Relaxed structures from a DFT study of interstitial O at the perfect basal screw dislocation in GaN (P63mc)

They can include metastable forms and reference structures, such as a clean host or a free molecule. Learned potentials proposed many of the starting structures, and made any amorphous part.

The defect in the perfect supercell (Ga288N288O, charge +2, net moment 2 μB), relaxed in r2SCAN:
577
Lattice="16.5425 -15.5511 0 16.5425 15.5511 0 0 0 12.7345" pbc="T T T"
N 20.228 -10.986 0.006
N 18.382 -8.418 -0.001
N 23.89 -8.418 -0.001
N 14.71 -5.827 -0.001
N 20.219 -5.823 -0.001
N 9.192 4.538 -0.001
Ga 21.196 -10.323 1.52
N 15.625 -13.628 1.59
Ga 17.476 -12.999 1.581
N 11.951 -11.011 1.589
N 17.477 -11.036 1.589
Ga 15.619 -10.37 1.585
N 10.115 -8.418 1.59
N 15.633 -8.424 1.59
N 21.137 -8.413 1.597
Ga 11.95 -7.778 1.589
Ga 17.461 -7.766 1.582
Ga 22.988 -7.763 1.591
N 6.438 -5.821 1.59
N 11.954 -5.827 1.59
N 17.466 -5.825 1.591
N 22.971 -5.822 1.59
Ga 10.116 -5.189 1.589
Ga 15.625 -5.181 1.59
Ga 21.136 -5.176 1.589
Ga 26.642 -5.19 1.589
N 4.6 -3.223 1.59
N 10.118 -3.236 1.589
N 15.628 -3.233 1.59
N 21.133 -3.231 1.59
N 26.634 -3.238 1.589
Ga 6.45 -2.597 1.589
Ga 11.957 -2.597 1.589
Ga 17.463 -2.589 1.589
Ga 22.97 -2.59 1.589
Ga 28.467 -2.606 1.589
N 6.461 -0.636 1.589
N 11.96 -0.644 1.59
N 17.466 -0.639 1.59
N 22.971 -0.64 1.589
N 28.465 -0.647 1.589
N 1.447 -0.285 1.593
Ga 4.641 0.001 1.586
Ga 10.128 -0.008 1.589
Ga 15.629 -0.001 1.589
Ga 21.134 0.003 1.589
Ga 26.624 -0.004 1.589
Ga 31.843 0.026 1.588
N 10.117 1.947 1.589
N 26.648 1.949 1.589
N 4.607 1.977 1.589
N 15.628 1.952 1.589
N 21.138 1.955 1.589
Ga 6.469 2.587 1.589
Ga 11.958 2.583 1.589
Ga 17.465 2.591 1.589
Ga 22.975 2.592 1.589
Ga 28.479 2.59 1.589
N 6.435 4.541 1.6
N 11.947 4.536 1.59
N 17.464 4.546 1.589
N 22.98 4.545 1.589
Ga 10.117 5.178 1.589
Ga 15.625 5.176 1.589
Ga 21.142 5.179 1.589
Ga 26.651 5.182 1.589
N 10.103 7.129 1.589
N 15.619 7.135 1.589
N 21.144 7.134 1.59
Ga 11.944 7.763 1.589
Ga 17.461 7.763 1.589
Ga 22.982 7.772 1.589
N 11.937 9.716 1.589
N 17.451 9.738 1.59
Ga 15.562 10.271 1.589
Ga 21.146 10.361 1.59
N 15.521 12.21 1.589
Ga 17.383 12.616 1.588
N 16.956 14.537 1.59
N 18.426 -13.511 3.224
Ga 14.694 -12.955 3.191
N 14.712 -11.011 3.18
O 20.236 -10.99 3.182
Ga 12.862 -10.368 3.181
Ga 18.301 -10.345 3.179
N 12.873 -8.42 3.181
N 18.391 -8.428 3.179
N 23.893 -8.415 3.182
Ga 9.195 -7.779 3.182
Ga 14.705 -7.774 3.18
Ga 20.22 -7.761 3.183
N 9.197 -5.825 3.181
N 14.71 -5.827 3.18
N 20.218 -5.825 3.182
N 25.725 -5.827 3.182
Ga 7.361 -5.189 3.182
Ga 12.871 -5.186 3.181
Ga 18.38 -5.175 3.181
Ga 23.891 -5.18 3.182
N 7.361 -3.232 3.181
N 12.874 -3.235 3.181
N 18.382 -3.23 3.181
N 23.885 -3.233 3.182
N 29.377 -3.247 3.187
Ga 3.689 -2.6 3.182
Ga 9.205 -2.6 3.182
Ga 14.71 -2.593 3.181
Ga 20.217 -2.586 3.181
Ga 25.721 -2.596 3.183
N 31.16 -0.661 3.225
N 3.773 -0.629 3.22
N 9.21 -0.645 3.182
N 14.713 -0.642 3.181
N 20.219 -0.637 3.181
N 25.721 -0.643 3.185
Ga 7.384 -0.007 3.184
Ga 12.878 -0.005 3.182
Ga 18.382 0.002 3.181
Ga 23.883 0 3.182
Ga 29.328 -0.005 3.21
N 12.872 1.948 3.182
N 29.405 1.947 3.182
N 7.365 1.95 3.183
N 18.383 1.954 3.181
N 23.893 1.952 3.182
Ga 3.73 2.558 3.19
Ga 9.211 2.586 3.182
Ga 14.711 2.587 3.181
Ga 20.22 2.593 3.182
Ga 25.727 2.591 3.182
N 9.193 4.539 3.182
N 14.706 4.542 3.182
N 20.221 4.547 3.182
N 25.736 4.543 3.181
Ga 7.373 5.192 3.183
Ga 12.867 5.171 3.182
Ga 18.384 5.18 3.182
Ga 23.896 5.182 3.182
N 12.856 7.123 3.183
N 18.382 7.14 3.182
N 23.9 7.137 3.181
Ga 14.694 7.745 3.192
Ga 9.195 7.775 3.182
Ga 20.227 7.763 3.182
N 14.68 9.695 3.203
N 20.23 9.723 3.182
Ga 12.845 10.349 3.187
Ga 18.393 10.321 3.202
N 18.388 12.299 3.186
Ga 14.665 12.923 3.19
Ga 2.034 0.122 3.404
N 15.632 -13.598 4.77
Ga 17.451 -12.93 4.809
N 11.952 -11.01 4.773
N 17.472 -10.991 4.78
Ga 15.609 -10.357 4.779
N 10.115 -8.418 4.773
N 15.629 -8.415 4.772
N 21.135 -8.419 4.769
Ga 11.951 -7.778 4.773
Ga 17.46 -7.767 4.779
Ga 22.986 -7.766 4.773
N 6.44 -5.823 4.774
N 11.954 -5.827 4.773
N 17.466 -5.826 4.771
N 22.971 -5.824 4.773
Ga 10.117 -5.189 4.774
Ga 15.625 -5.182 4.772
Ga 21.136 -5.175 4.774
Ga 26.641 -5.189 4.776
N 4.601 -3.229 4.773
N 10.118 -3.236 4.774
N 15.628 -3.234 4.772
N 21.134 -3.23 4.773
N 26.635 -3.238 4.777
Ga 6.45 -2.603 4.776
Ga 11.957 -2.597 4.773
Ga 17.463 -2.589 4.773
Ga 22.97 -2.589 4.774
Ga 28.467 -2.604 4.782
N 28.454 -0.65 4.796
N 0.93 -0.628 4.765
N 6.481 -0.643 4.787
N 11.96 -0.644 4.773
N 17.466 -0.639 4.772
N 22.971 -0.639 4.775
Ga 4.675 -0.005 4.818
Ga 10.129 -0.008 4.775
Ga 15.63 -0.001 4.773
Ga 21.134 0.003 4.774
Ga 26.622 -0.002 4.784
Ga 32.154 0 4.768
N 10.118 1.947 4.774
N 4.618 1.972 4.782
N 15.628 1.952 4.773
N 21.138 1.955 4.773
N 26.648 1.95 4.774
Ga 6.471 2.589 4.78
Ga 11.959 2.585 4.775
Ga 17.466 2.59 4.773
Ga 22.974 2.592 4.774
Ga 28.481 2.592 4.777
N 6.434 4.542 4.765
N 11.949 4.537 4.775
N 17.466 4.544 4.773
N 22.979 4.545 4.773
Ga 10.118 5.179 4.774
Ga 15.627 5.172 4.776
Ga 21.141 5.181 4.774
Ga 26.651 5.182 4.773
N 10.104 7.13 4.774
N 15.624 7.126 4.779
N 21.142 7.136 4.775
Ga 11.944 7.766 4.776
Ga 17.46 7.76 4.779
Ga 22.982 7.772 4.774
N 11.934 9.719 4.78
N 17.457 9.72 4.781
Ga 15.617 10.352 4.775
Ga 21.148 10.361 4.777
N 15.623 12.319 4.767
Ga 17.459 12.95 4.766
Ga 21.19 -10.332 4.851
N 18.387 -13.599 6.37
Ga 14.697 -12.964 6.369
N 14.71 -11.013 6.365
N 20.215 -11.009 6.356
Ga 12.864 -10.369 6.366
Ga 18.38 -10.348 6.379
N 12.873 -8.419 6.364
N 18.383 -8.409 6.367
N 23.89 -8.419 6.364
Ga 9.195 -7.78 6.365
Ga 14.704 -7.772 6.367
Ga 20.216 -7.762 6.373
N 9.198 -5.827 6.365
N 14.711 -5.825 6.364
N 20.219 -5.822 6.363
N 25.724 -5.828 6.367
Ga 7.362 -5.191 6.367
Ga 12.871 -5.186 6.365
Ga 18.38 -5.178 6.365
Ga 23.89 -5.182 6.367
N 7.362 -3.235 6.367
N 12.874 -3.236 6.364
N 18.38 -3.231 6.364
N 23.885 -3.234 6.366
N 29.405 -3.236 6.364
Ga 3.683 -2.599 6.366
Ga 9.205 -2.6 6.367
Ga 14.71 -2.593 6.364
Ga 20.216 -2.588 6.365
Ga 25.721 -2.595 6.369
N 3.686 -0.633 6.367
N 9.215 -0.645 6.37
N 14.714 -0.642 6.364
N 20.217 -0.638 6.364
N 25.718 -0.643 6.372
N 31.25 -0.642 6.36
Ga 1.843 -0.005 6.393
Ga 7.391 -0.007 6.379
Ga 12.88 -0.005 6.365
Ga 18.381 0.001 6.365
Ga 23.883 0.001 6.368
Ga 29.4 -0.007 6.368
N 12.873 1.948 6.365
N 29.41 1.946 6.363
N 7.367 1.95 6.37
N 18.383 1.953 6.365
N 23.893 1.953 6.365
Ga 3.682 2.589 6.378
Ga 9.21 2.586 6.368
Ga 14.712 2.587 6.366
Ga 20.22 2.592 6.365
Ga 25.728 2.591 6.367
N 9.193 4.539 6.364
N 14.706 4.54 6.367
N 20.222 4.546 6.365
N 25.736 4.543 6.365
Ga 7.369 5.185 6.374
Ga 12.871 5.177 6.366
Ga 18.384 5.18 6.366
Ga 23.897 5.182 6.365
N 12.865 7.131 6.366
N 18.384 7.136 6.367
N 23.9 7.136 6.365
Ga 9.191 7.774 6.366
Ga 14.703 7.768 6.367
Ga 20.222 7.772 6.366
N 14.7 9.725 6.366
N 20.22 9.731 6.365
Ga 12.86 10.359 6.366
Ga 18.382 10.362 6.367
N 18.381 12.326 6.359
Ga 14.698 12.951 6.365
N 15.627 -13.603 7.957
Ga 17.459 -12.957 7.96
N 11.952 -11.012 7.956
N 17.465 -11.007 7.956
Ga 15.621 -10.365 7.959
Ga 21.145 -10.363 7.966
N 10.115 -8.418 7.956
N 15.627 -8.417 7.957
N 21.136 -8.418 7.955
Ga 11.951 -7.778 7.957
Ga 17.458 -7.765 7.96
Ga 22.977 -7.772 7.958
N 6.437 -5.824 7.957
N 11.955 -5.828 7.957
N 17.464 -5.821 7.956
N 22.97 -5.826 7.956
Ga 10.118 -5.19 7.957
Ga 15.625 -5.18 7.957
Ga 21.136 -5.177 7.957
Ga 26.646 -5.188 7.957
N 4.6 -3.23 7.957
N 10.12 -3.237 7.957
N 15.627 -3.232 7.957
N 21.132 -3.231 7.956
N 26.646 -3.235 7.957
Ga 6.445 -2.6 7.957
Ga 11.959 -2.598 7.957
Ga 17.463 -2.59 7.957
Ga 22.968 -2.59 7.957
Ga 28.483 -2.599 7.957
N 0.914 -0.647 7.957
N 6.447 -0.641 7.957
N 11.965 -0.645 7.957
N 17.466 -0.64 7.957
N 22.966 -0.64 7.957
N 28.487 -0.645 7.957
Ga 4.615 -0.005 7.96
Ga 10.136 -0.006 7.957
Ga 15.63 -0.002 7.957
Ga 21.132 0.002 7.957
Ga 26.644 -0.004 7.957
Ga 32.157 -0.005 7.957
N 10.121 1.948 7.957
N 15.628 1.95 7.957
N 26.652 1.949 7.956
N 4.605 1.952 7.957
N 21.137 1.954 7.957
Ga 6.449 2.589 7.958
Ga 11.96 2.587 7.957
Ga 17.465 2.59 7.957
Ga 22.973 2.593 7.957
Ga 28.485 2.587 7.957
N 6.433 4.542 7.954
N 11.95 4.54 7.956
N 17.464 4.544 7.957
N 22.979 4.546 7.957
Ga 10.117 5.18 7.958
Ga 15.627 5.179 7.957
Ga 21.141 5.183 7.957
Ga 26.653 5.181 7.957
N 10.107 7.131 7.956
N 15.624 7.135 7.957
N 21.141 7.138 7.957
Ga 11.946 7.77 7.957
Ga 17.463 7.771 7.957
Ga 22.98 7.771 7.957
N 11.942 9.723 7.957
N 17.461 9.731 7.956
Ga 15.62 10.359 7.957
Ga 21.144 10.362 7.957
N 15.621 12.318 7.957
Ga 17.458 12.944 7.957
N 18.387 -13.6 9.544
Ga 14.697 -12.963 9.546
N 14.708 -11.012 9.549
N 20.218 -11.008 9.549
Ga 12.865 -10.369 9.547
Ga 18.382 -10.353 9.544
N 12.871 -8.419 9.548
N 18.383 -8.41 9.547
N 23.892 -8.418 9.548
Ga 9.196 -7.78 9.548
Ga 14.704 -7.773 9.548
Ga 20.219 -7.766 9.547
N 9.198 -5.827 9.548
N 14.71 -5.825 9.549
N 20.218 -5.821 9.548
N 25.725 -5.828 9.546
Ga 7.362 -5.191 9.547
Ga 12.871 -5.186 9.549
Ga 18.38 -5.178 9.549
Ga 23.89 -5.183 9.547
N 7.362 -3.236 9.546
N 12.874 -3.236 9.549
N 18.38 -3.231 9.549
N 23.885 -3.234 9.547
N 29.405 -3.237 9.549
Ga 3.683 -2.6 9.549
Ga 9.204 -2.6 9.547
Ga 14.71 -2.593 9.549
Ga 20.216 -2.589 9.549
Ga 25.721 -2.596 9.545
N 3.685 -0.637 9.547
N 9.214 -0.646 9.544
N 14.714 -0.642 9.549
N 20.217 -0.639 9.549
N 25.718 -0.644 9.541
Ga 1.844 -0.004 9.524
Ga 7.389 -0.006 9.538
Ga 12.88 -0.005 9.549
Ga 18.381 0.001 9.549
Ga 23.883 0 9.545
Ga 29.401 -0.007 9.546
N 7.366 1.949 9.545
N 12.873 1.948 9.549
N 29.41 1.946 9.549
N 18.383 1.953 9.549
N 23.893 1.953 9.548
Ga 3.685 2.592 9.545
Ga 9.208 2.588 9.546
Ga 14.711 2.587 9.548
Ga 20.22 2.592 9.548
Ga 25.728 2.591 9.546
N 9.192 4.54 9.547
N 14.706 4.54 9.547
N 20.222 4.545 9.548
N 25.736 4.543 9.548
Ga 7.362 5.184 9.546
Ga 12.87 5.177 9.548
Ga 18.384 5.179 9.547
Ga 23.897 5.182 9.548
N 12.864 7.131 9.548
N 18.384 7.135 9.546
N 23.9 7.136 9.548
Ga 9.19 7.773 9.547
Ga 14.703 7.767 9.546
Ga 20.222 7.771 9.548
N 14.7 9.725 9.547
N 20.22 9.73 9.549
Ga 12.86 10.358 9.547
Ga 18.383 10.361 9.546
Ga 14.698 12.95 9.548
N 31.25 -0.643 9.553
N 18.381 12.323 9.554
N 15.63 -13.6 11.142
Ga 17.452 -12.926 11.11
N 11.952 -11.01 11.14
N 17.461 -10.989 11.134
Ga 15.617 -10.358 11.136
Ga 21.151 -10.353 11.124
N 10.115 -8.418 11.141
N 15.625 -8.414 11.141
N 21.138 -8.411 11.14
Ga 11.951 -7.778 11.14
Ga 17.46 -7.77 11.138
Ga 22.979 -7.77 11.138
N 6.44 -5.824 11.14
N 11.954 -5.827 11.141
N 17.465 -5.824 11.141
N 22.972 -5.824 11.14
Ga 10.117 -5.189 11.14
Ga 15.625 -5.183 11.141
Ga 21.137 -5.179 11.139
Ga 26.64 -5.191 11.137
N 4.601 -3.232 11.14
N 10.118 -3.236 11.14
N 15.627 -3.234 11.141
N 21.134 -3.231 11.14
N 26.635 -3.239 11.137
Ga 6.45 -2.604 11.137
Ga 11.957 -2.597 11.14
Ga 17.463 -2.59 11.14
Ga 22.97 -2.59 11.139
Ga 28.467 -2.605 11.131
N 28.454 -0.651 11.117
N 0.931 -0.633 11.149
N 6.481 -0.647 11.127
N 11.96 -0.644 11.14
N 17.466 -0.639 11.141
N 22.971 -0.64 11.139
Ga 4.674 -0.001 11.098
Ga 10.128 -0.007 11.139
Ga 15.63 -0.001 11.141
Ga 21.134 0.002 11.14
Ga 26.622 -0.002 11.13
Ga 32.157 0 11.145
N 10.117 1.947 11.139
N 26.648 1.95 11.139
N 4.617 1.956 11.133
N 15.628 1.952 11.14
N 21.138 1.954 11.14
Ga 6.46 2.594 11.133
Ga 11.958 2.585 11.139
Ga 17.466 2.59 11.14
Ga 22.974 2.592 11.14
Ga 28.481 2.592 11.135
N 6.437 4.545 11.141
N 11.947 4.537 11.139
N 17.465 4.544 11.14
N 22.979 4.545 11.14
Ga 10.115 5.178 11.139
Ga 15.626 5.172 11.137
Ga 21.141 5.181 11.139
Ga 26.652 5.182 11.14
N 10.103 7.13 11.139
N 15.623 7.125 11.135
N 21.142 7.136 11.138
Ga 11.942 7.766 11.137
Ga 17.46 7.76 11.135
Ga 22.982 7.771 11.14
N 11.934 9.719 11.134
N 17.456 9.718 11.132
Ga 15.617 10.352 11.138
Ga 21.148 10.36 11.136
N 15.622 12.317 11.146
Ga 17.459 12.949 11.146
Ga 2.037 0.123 12.51
N 18.418 -13.529 12.689
Ga 14.694 -12.956 12.72
N 14.711 -11.013 12.732
Ga 12.863 -10.368 12.732
Ga 18.378 -10.361 12.725
N 12.873 -8.42 12.733
Ga 9.195 -7.779 12.732
Ga 14.705 -7.774 12.732
Ga 20.215 -7.764 12.725
N 9.197 -5.826 12.732
N 25.725 -5.829 12.732
Ga 7.361 -5.19 12.732
Ga 12.871 -5.186 12.732
Ga 18.38 -5.178 12.731
Ga 23.891 -5.181 12.73
N 7.361 -3.233 12.733
N 12.873 -3.235 12.732
N 18.381 -3.231 12.733
N 23.885 -3.233 12.732
N 29.377 -3.247 12.726
Ga 3.689 -2.602 12.731
Ga 9.204 -2.599 12.732
Ga 14.71 -2.593 12.732
Ga 20.217 -2.588 12.732
Ga 25.72 -2.596 12.73
N 31.16 -0.662 12.688
N 3.772 -0.636 12.696
N 9.209 -0.644 12.732
N 14.713 -0.642 12.732
N 20.219 -0.638 12.732
N 25.721 -0.643 12.729
Ga 7.383 -0.007 12.728
Ga 12.878 -0.005 12.732
Ga 18.382 0.002 12.732
Ga 23.883 0 12.731
Ga 29.328 -0.005 12.703
N 12.872 1.948 12.732
N 29.404 1.947 12.731
N 7.362 1.95 12.73
N 18.383 1.954 12.732
N 23.893 1.952 12.732
Ga 3.721 2.629 12.715
Ga 9.208 2.585 12.731
Ga 14.711 2.587 12.732
Ga 20.22 2.592 12.732
Ga 25.727 2.591 12.731
N 14.706 4.541 12.732
N 20.221 4.547 12.732
N 25.736 4.543 12.732
Ga 7.369 5.186 12.724
Ga 12.866 5.171 12.731
Ga 18.384 5.18 12.732
Ga 23.897 5.182 12.732
N 12.856 7.122 12.73
N 18.382 7.139 12.732
N 23.9 7.136 12.732
Ga 14.694 7.745 12.721
Ga 9.191 7.773 12.731
Ga 20.227 7.763 12.732
N 14.68 9.695 12.71
N 20.23 9.722 12.732
Ga 12.845 10.348 12.726
Ga 18.393 10.32 12.711
N 18.388 12.296 12.727
Ga 14.665 12.923 12.723
